Simulation summary

Cs5Ag2Cl4 (space group I4/mmm) was studied in vdW-DF3-opt2, where its formation enthalpy equals -1.55 eV per atom.
SrAl2O(BO3)2 (space group R-3c) was studied in r²SCAN, where its formation enthalpy equals -3.06 eV per atom.
Within r²SCAN, Th2Si(P2O7)3 (space group P21/m) is found to have a formation enthalpy of -2.80 eV per atom.
Within r²SCAN, La2Cu3Hg6Cd8 (space group R-3m) is found to have a formation enthalpy of -0.18 eV per atom.
cesium hexachlorogermanate (space group Fm-3m) was studied in r2SCAN+rVV10, where its formation enthalpy equals -1.74 eV per atom. Experiment gives it a formation enthalpy of -1451 kJ/mol (single crystal, 298 K).
Within r2SCAN+rVV10, Ga2Ti7O6 (space group C2/m) is found to have a formation enthalpy of -2.40 eV per atom.
ordered Sr0.5Ca0.5Tl7 (space group P4/mmm) was studied in r²SCAN, where its formation enthalpy equals -0.13 eV per atom.
Within r²SCAN, MgTaN2 (space group P63/mmc) is found to have a formation enthalpy of -1.30 eV per atom.